DFT results

Compound, Symmetry, Method, Remark, Mean electron mass [electron masses]
Pd2SiS6, C2/m, LDA, doubtful, 0.75